DFT results

ωB97M-V without VV10//ωB97X-D3(BJ) run on gaseous SiMe3(OCH2CF3), name: trimethyl(2,2,2-trifluoroethoxy)silane (remark: not checked against measurements) finished: orientationally averaged static electronic polarizability = 13.9 Å3
ωB97M-V without VV10//ωB97X-D3(BJ) run on gaseous TiCpMe, name: (cyclopentadienyl)(methyl)titanium (remark: not checked against measurements) finished: orientationally averaged static electronic polarizability = 15.7 Å3
ωB97M-V without VV10//ωB97X-D3(BJ) run on gaseous Ir(MeCp)(C2H4)2, name: bis(ethylene)(methylcyclopentadienyl)iridium (remark: not checked against measurements) finished: orientationally averaged static electronic polarizability = 21.9 Å3
ωB97M-V without VV10//ωB97X-D3(BJ) run on gaseous InMe(OEt), name: ethoxo(methyl)indium (remark: not checked against measurements) finished: orientationally averaged static electronic polarizability = 13.8 Å3